* orthorhombic HfGeTi2O8 (space group Pmm2, #25): PBE (remark: doubtful: it includes the strain energy of another functional's geometry) enthalpy of formation -2.65 eV atom⁻¹
* Al2SeS, freestanding sheet: r²SCAN enthalpy of formation -0.91 eV atom⁻¹
* InB5N5P (space group Cm): r²SCAN+D3(BJ) (remark: doubtful: it includes the strain energy of another functional's geometry) enthalpy of formation -0.94 eV atom⁻¹
* Sc2TlP3 (space group P-6m2): WC (remark: doubtful: it includes the strain energy of another functional's geometry) enthalpy of formation -0.73 eV atom⁻¹